compound; space group; theory; real part of the refractive index; linear birefringence; observed
CuRbO; Cmcm; r2SCAN, of the electrons alone, at long wavelengths; 1.916; 0.616; -
Ti3La2BaO10; Cmcm; r2SCAN, of the electrons alone, at long wavelengths; 2.233; 0.108; -
sodium trichloride; R-3m; r2SCAN, of the electrons alone, at long wavelengths; 1.759; 0.826; -
ZrSr2TeO6; C2/m; r2SCAN, of the electrons alone, at long wavelengths; 2.310; 0.020; -
Sb2AsO8P; Pm; r2SCAN, of the electrons alone, at long wavelengths; 1.891; 0.224; -
NaCa4B3O9; P1; r2SCAN, of the electrons alone, at long wavelengths; 1.699; 0.056; -
Al2ZnLi2O5; P21; r2SCAN, of the electrons alone, at long wavelengths; 1.706; 0.019; -
ordered Rb0.5Na0.5MgF3; R3; PBEsol, of the electrons alone, at long wavelengths; 1.453; 0.001; -
Pb3MgNb2O9; C2/m; r2SCAN, of the electrons alone, at long wavelengths; 2.500; 0.108; Pb3MgNb2O9 (Pm-3m): refractive index = 2.56 (single crystal, at 630 nm, 298 K, zero electric field)
AgTaO3; R-3c; r2SCAN, of the electrons alone, at long wavelengths; 2.432; 0.007; -
CsTaO3; Pmma; r2SCAN, of the electrons alone, at long wavelengths; 1.867; 0.153; -
HfNaCsF6; F-43m; r2SCAN, of the electrons alone, at long wavelengths; 1.412; 0.000; -
Pr6O8Se; P-31m; r2SCAN, of the electrons alone, at long wavelengths; 2.165; 0.030; -
ordered Na0.5Li2.5As; R-3m; r2SCAN, of the electrons alone, at long wavelengths; 2.661; 0.011; -
TlAsTe2; P2/c; r2SCAN, of the electrons alone, at long wavelengths; 5.020; 1.100; -
Na2BeC2N4; Pn-3m; PBEsol, of the electrons alone, at long wavelengths; 1.644; 0.000; -
Mg6SbPN2; P4/mmm; r2SCAN, of the electrons alone, at long wavelengths; 3.013; 0.017; -
cubic sodium tetrathioantimonate; -; r2SCAN, of the electrons alone, at long wavelengths; 2.090; 0.000; -
FeCo2P6; Pnnm; r2SCAN, of the electrons alone, at long wavelengths; 4.603; 0.289; -
BeLiSb; P63mc; r2SCAN, of the electrons alone; 3.423; 0.126; -
ScSr2AsO6; I4/m; PBEsol, of the electrons alone, at long wavelengths; 2.103; 0.006; -
CaCd(SeCN)4; C2; r2SCAN, of the electrons alone, at long wavelengths; 1.895; 0.101; -
thorium(IV) selenide; P-62m; r2SCAN, of the electrons alone, at long wavelengths; 3.195; 0.072; -
diniobium pentoxide; C2; r2SCAN, of the electrons alone, at long wavelengths; 2.198; 0.171; Nb2O5 (B, C2/c): refractive index = 2.64 (at 632.8 nm)
ordered Rb0.25Na0.75MgF3; R3; r2SCAN, of the electrons alone, at long wavelengths; 1.399; 0.003; -
Mo2MgCaO8; P-3m1; r2SCAN, of the electrons alone, at long wavelengths; 1.751; 0.123; -
NbBaO2N; Pmc21; r2SCAN, of the electrons alone; 2.413; 0.133; -
TaRb3O4; I-42m; r2SCAN, of the electrons alone, at long wavelengths; 1.597; 0.005; -
hexagonal lanthanum sesquioxide; P-3m1; r2SCAN, of the electrons alone, at long wavelengths; 2.109; 0.027; refractive index = 2
ErVO4; I41/amd; r2SCAN, of the electrons alone, at long wavelengths; 2.003; 0.188; -
scheelite-type potassium tetraoxotechnetate(VII); I41/a; r2SCAN, of the electrons alone, at long wavelengths; 1.647; 0.040; -
BeBrCl; C2/m; PBE+D3, of the electrons alone, at long wavelengths; 1.690; 0.137; -